Calculated properties

compound & space group & functional & remark & result \\
\hline
La$_4$Al$_3$GaO$_{12}$ & P-1 & DFT (PBEsol) & doubtful & hole conductivity effective mass (directional harmonic mean) 1.554 m_e \\
Y$_2$AgSn & P4/mmm & hybrid DFT (HSE06) & - & E$_{form}$ -0.59 eV atom⁻¹ \\
WSi5C6 & C222 & GFN1-xTB (tight binding) & - & θ$_D$ from the mean sound velocity 614.4 K \\
AlB2-type TaB2 & P6/mmm & DFT (r2SCAN) & - & electronic DOS in a window of about ±0.4 eV centered on the Fermi energy 0.328 states/eV per atom; polarization-averaged intraband plasma energy 9.349 eV; in-plane Drude plasma frequency 9.206 eV; c-axis Drude plasma frequency 9.630 eV; direction-averaged resistivity scaling figure of merit (ρ$_{0λ}$) 5.725 10⁻¹⁶ Ω m²; basal-plane resistivity scaling figure of merit (ρ$_{0λ}$) 5.825 10⁻¹⁶ Ω m² \\